ZrTiAs in I4/mmm was studied in DFT (r2SCAN), where its average linear coefficient of thermal expansion (CTE) at 100 K equals 4.5 ppm/K, its average linear coefficient of thermal expansion (CTE) at 200 K equals 7.2 ppm/K, its average linear coefficient of thermal expansion (CTE) at room temperature equals 7.9 ppm/K, its average linear coefficient of thermal expansion (CTE) at 400 K equals 8.3 ppm/K, its average linear coefficient of thermal expansion (CTE) at 500 K equals 8.4 ppm/K and its average linear coefficient of thermal expansion (CTE) at 700 K equals 8.6 ppm/K.

Within DFT (r2SCAN), cubic NiP2 in Pa-3 is found to have an average linear coefficient of thermal expansion (CTE) at 100 K of 2.3 ppm/K, an average linear coefficient of thermal expansion (CTE) at 200 K of 5.8 ppm/K, an average linear coefficient of thermal expansion (CTE) at room temperature of 7.3 ppm/K, an average linear coefficient of thermal expansion (CTE) at 400 K of 8.0 ppm/K, an average linear coefficient of thermal expansion (CTE) at 500 K of 8.3 ppm/K and an average linear coefficient of thermal expansion (CTE) at 700 K of 8.6 ppm/K.

Within DFT (r2SCAN), trigonal CNb₁₀Si₆ in P3̄1m is found to have an average linear coefficient of thermal expansion (CTE) at 1000 K of 7.2 ppm/K and an average linear coefficient of thermal expansion (CTE) at 1300 K of 7.3 ppm/K.

ZrB12 in Fm-3m was studied in DFT (r2SCAN), where its average linear coefficient of thermal expansion (CTE) at 100 K equals 2.3 ppm/K, its average linear coefficient of thermal expansion (CTE) at 200 K equals 3.8 ppm/K, its average linear coefficient of thermal expansion (CTE) at room temperature equals 5.3 ppm/K, its average linear coefficient of thermal expansion (CTE) at 400 K equals 6.5 ppm/K, its average linear coefficient of thermal expansion (CTE) at 500 K equals 7.3 ppm/K and its average linear coefficient of thermal expansion (CTE) at 700 K equals 8.2 ppm/K.

Within DFT (r2SCAN), cubic AlC₄Ti₃ in Pm3̄m is found to have an average linear coefficient of thermal expansion (CTE) at 100 K of 2.1 ppm/K, an average linear coefficient of thermal expansion (CTE) at 200 K of 5.4 ppm/K, an average linear coefficient of thermal expansion (CTE) at room temperature of 7.3 ppm/K, an average linear coefficient of thermal expansion (CTE) at 400 K of 8.3 ppm/K, an average linear coefficient of thermal expansion (CTE) at 500 K of 8.8 ppm/K and an average linear coefficient of thermal expansion (CTE) at 700 K of 9.3 ppm/K.

TaRuSb in F-43m was studied in DFT (r2SCAN), where its average linear coefficient of thermal expansion (CTE) at 100 K equals 3.7 ppm/K, its average linear coefficient of thermal expansion (CTE) at 200 K equals 5.3 ppm/K, its average linear coefficient of thermal expansion (CTE) at room temperature equals 5.7 ppm/K, its average linear coefficient of thermal expansion (CTE) at 400 K equals 5.9 ppm/K, its average linear coefficient of thermal expansion (CTE) at 500 K equals 6.0 ppm/K and its average linear coefficient of thermal expansion (CTE) at 700 K equals 6.0 ppm/K.

Within DFT (r2SCAN), hexagonal GaN₅Sr₆ in P6₃/mcm is found to have an average linear coefficient of thermal expansion (CTE) at 1000 K of 13.4 ppm/K.

trigonal Cr₂N in P3̄1m was studied in DFT (r2SCAN), where its average linear coefficient of thermal expansion (CTE) at 100 K equals 3.1 ppm/K, its average linear coefficient of thermal expansion (CTE) at 200 K equals 7.0 ppm/K, its average linear coefficient of thermal expansion (CTE) at room temperature equals 9.1 ppm/K, its average linear coefficient of thermal expansion (CTE) at 400 K equals 10.2 ppm/K, its average linear coefficient of thermal expansion (CTE) at 500 K equals 10.8 ppm/K and its average linear coefficient of thermal expansion (CTE) at 700 K equals 11.4 ppm/K. Experimentally, it has a linear thermal expansion coefficient of 9.36 10⁻⁶/K (hexagonal).